DFT results

Task: estimate the LDA (VWN) result for ordered Hf0.5Zr0.5N (P4/mmm, no. 123) (remark: doubtful: it includes the strain energy of another functional's geometry).
Answer: formation energy referenced to the Fm-3m phases of HfN and ZrN 1.096 meV per atom